optB86b-vdW on r2SCAN geometries gives vacancy-mediated Ga diffusion in NiSi (space group Pnma, #62) (Si sublattice, paired with V_Si, lattice parameters b < a < c) (remark: not checked against measurements) a binding energy of the solute–vacancy pair (positive values mean binding) of -0.06 eV.
r2SCAN+rVV10 gives P21/c HfO2 with 6.25% of the cations replaced by Ti (film constrained in plane to the (111) net of the polar phase, biaxially strained by 0%, own lowest-energy orientation, alloy modeled by one Hf30Ti2O64 SQS) (remark: the monoclinic phase is strongly distorted) a cell volume normalised by the number of cation sites of 34.63 Å³ and an average in-plane stress (positive = tensile, negative = compressive) of 2.4 GPa.